First-principles data

* GaP, gallium-site antimony, charge -1, spin 1/2, about C3v symmetry, nucleus: P with 3 Ga at 2.33 to 2.34 Å, 2.99 Å from the atom with the most spin: HSE (remark: the isotropic part lacks core polarization) eigenvalue of A(³¹P) closest to zero 566 MHz, middle principal phosphorus-31 HFC value by magnitude 566 MHz, largest-magnitude eigenvalue of A(³¹P) 654 MHz